DFT results

| formula | system | functional | remark | quadrupole coupling C_Q of ¹¹⁵In [MHz] | field-gradient asymmetry η |
|---|---|---|---|---|---|
| amorphous In-Ga-Zn oxide (In:Ga:Zn = 5:1:3) | In atom (bonded to 6 O; 3.36 Å from the defect) at an O vacancy (charge +2; the missing O was bonded to 3 In and 1 Ga; nearest metals In at 2.3 Å, In at 2.3 Å, Ga at 2.5 Å, In at 2.6 Å and In at 3.4 Å) | r²SCAN | such values missed their lab check, which had only other elements; a learned potential made the glass | 250 | 0.62 |